Computed values

Task: estimate the GGA-PBEsol result for ScCu2GaO4 (P-3m1) (under biaxial strain of +0.75% in the (0001) plane).
Answer: strain-induced change in total energy 0.817 meV/atom and average in-plane normal stress (+ tensile, − compressive) 1.767 GPa

Q: What does SevenNet-0+D3(BJ) (machine-learned potential) give for SrNiTeO6 (P312) (under biaxial strain of +3.6% in the (0001) plane)?
A: The strain-induced change in total energy is 19.08 meV/atom and the average in-plane normal stress (+ tensile, − compressive) is 5.904 GPa.

Q: What does vdW-DF3-opt1 give for CaMg3Se4 (Cm) (-3.6% strain along the [010] axis, no transverse cell relaxation)?
A: The strain-induced change in total energy is 7.340 meV/atom and the uniaxial normal stress (compression negative) is -2.329 GPa.

Task: estimate the MACE-MPA-0 (machine-learned potential) result for BaLuO6I (P312) (+1% biaxial strain in the (0001) plane).
Answer: strain-induced change in total energy 2.146 meV/atom and average in-plane normal stress (+ tensile, − compressive) 1.980 GPa

Task: estimate the HSE result for In4GaP3Sb2 (R3m) (+1.6% biaxial (11-20) strain at constant perpendicular cell length).
Answer: strain-induced change in total energy 5.663 meV/atom and average in-plane normal stress (+ tensile, − compressive) 2.051 GPa

Task: estimate the OFR2 result for ScAlN2 (P3m1) (under biaxial strain of +2% in the (11-20) plane).
Answer: strain-induced change in total energy 7.464 meV/atom and average in-plane normal stress (+ tensile, − compressive) 5.180 GPa

Task: estimate the HSE result for Al3NPAs (P3m1) (under biaxial strain of +1% in the (11-20) plane).
Answer: strain-induced change in total energy 2.924 meV/atom and average in-plane normal stress (+ tensile, − compressive) 1.454 GPa

Q: What does r²SCAN give for InGa3P3Sb (R3m) (+1% biaxial (0001) strain at constant perpendicular cell length)?
A: The strain-induced change in total energy is 2.461 meV/atom and the average in-plane normal stress (+ tensile, − compressive) is 1.630 GPa.

Task: estimate the MACE-MPA-0 (machine-learned potential) result for Cd2HfSnO6 (R3) (+3% biaxial strain in the (0001) plane, other dimensions held).
Answer: strain-induced change in total energy 28.73 meV/atom and average in-plane normal stress (+ tensile, − compressive) 11.08 GPa

Q: What does mBEEF give for Sr2IrH5 (I4mm) (+3.6% strain along the [001] axis, no transverse cell relaxation)?
A: The strain-induced change in total energy is 4.764 meV/atom and the uniaxial normal stress (compression negative) is 3.237 GPa.

Task: estimate the rSCAN result for GaAl2P2As (I-4m2) (ε_[110] = +3%, uniaxial).
Answer: strain-induced change in total energy 5.604 meV/atom and uniaxial normal stress (compression negative) 2.936 GPa

Q: What does PET-OMat-S (machine-learned potential) give for K3Na6As2P (Immm) (under biaxial strain of +1.5% in the (010) plane)?
A: The strain-induced change in total energy is 1.172 meV/atom and the average in-plane normal stress (+ tensile, − compressive) is 0.494 GPa.